{"formula": "Zn3O2", "sg": "P-4m2, #115", "xc": "r²SCAN", "ΔEf [eV atom⁻¹]": -1.25}